{"formula": "LiVF4", "sg": "Cmmm", "xc": "DFT (PBEsol)", "lattice parameter a [Å]": 6.384, "b [Å]": 6.646, "length of lattice vector c [Å]": 3.059}
{"formula": "Ru-Pt compound RuPt", "sg": "P4/mmm, no. 123", "case": "(110) face, 7.6 Å thick", "xc": "PET-OMat-S (machine-learned potential)", "surface formation energy [J m⁻²]": 2.4}
{"formula": "Sc5GeSe3S2", "sg": "Cm, no. 8", "xc": "DFT (PBEsol)", "isotropic aggregate VP [km/s]": 5.744, "vt (polycrystal) [km/s]": 3.428, "Debye temperature derived from elastic moduli [K]": 413.7}
{"formula": "hafnium zirconium titanium nitride (HfZr3TiN5)", "sg": "I4mm, no. 107", "xc": "vdW-DF-cx", "near-Fermi-level density of states (DOS, window half-width ≈ 0.4 eV) [states/eV per atom]": 0.361}
{"formula": "cesium cadmium zinc arsenide (CsCdZn3As3)", "sg": "Pmm2, no. 25", "case": "neutral native Cd interstitial, 32-site supercell, all Δμ = 0 relative to the elemental phases", "xc": "DFT (PBEsol)", "remark": "doubtful", "E_form [eV]": 1.9}
{"formula": "D019 WIr3", "sg": "P6_3/mmc, no. 194", "case": "Ru incorporated on the Ir sublattice, 1 out of 18", "xc": "hybrid DFT (HSE06)", "near-Fermi-level density of states (DOS, window half-width ≈ 0.4 eV) [states/eV per atom]": 0.407}
{"formula": "Au-Ag-Al compound Au2AgAl", "sg": "P4/mmm, no. 123", "case": "neutral Ag vacancy defect, 32-atom simulation cell", "xc": "DFT (r2SCAN)", "near-Fermi-level density of states (DOS, window half-width ≈ 0.4 eV) [states/eV per atom]": 0.273}
{"formula": "Fe-Co-Al compound Fe3Co4Al", "sg": "P4/mmm, no. 123", "xc": "DFT (r2SCAN)", "near-Fermi-level density of states (DOS, window half-width ≈ 0.4 eV) [states/eV per atom]": 0.222, "spin polarisation near the Fermi level [%]": 30.81, "largest on-site spin moment [Bohr magnetons]": 3.085}
{"formula": "Ti-Ta-Nb-Co compound TiTaNb2Co8", "sg": "P-4m2, no. 115", "case": "neutral Ta-on-Nb antisite, 24-site supercell, all Δμ = 0 relative to the elemental phases", "xc": "DFT (r2SCAN)", "E_form [eV]": -0.1}
{"formula": "Nb-W-Mo compound Nb3WMo6", "sg": "P2_1/m, no. 11", "case": "(010) face, 9.0 Å thick", "xc": "hybrid DFT (HSE06)", "remark": "doubtful: it includes the strain energy of another functional's geometry", "surface formation energy [J m⁻²]": 3.1}
{"formula": "molybdenum silicide (Mo3Si4)", "sg": "I4/mmm, no. 139", "case": "neutral Mo vacancy defect (10-fold site), 35-site supercell, μ_Si at the Si-rich limit", "xc": "DFT (PBEsol)", "E_form [eV]": 2.9}
{"formula": "SrNiCuZn", "sg": "R3m", "case": "Cd substituting for Zn, 1 in 8", "xc": "DFT (PBEsol)", "substitution energy E_sub [eV]": 0.5}